Formula & Symmetry & Method & Result \\
\hline
Al₂Si₅P₃ & I4̄m2 & PBEsol, quasi-harmonic to first order & PBEsol coefficient of linear thermal expansion (CLTE) at 300 K, averaged over the three axes 2.6 ppm/°C; average linear thermal expansion coefficient from 300 to 1000 K calculated with PBEsol 3.8 ppm/°C; mode-averaged Grüneisen parameter at 300 K calculated with the PBEsol functional 0.38; thermal pressure coefficient αK_T at 300 K (PBEsol) 0.67 MPa/K \\
RbAu₃S₂ & P3̄m1 & r2SCAN+rVV10 & D_calc 7.76 g/cm^3; decomposition energy (negative if stable) -2 meV per atom; E_coh per atom 3.54 eV atom⁻¹ \\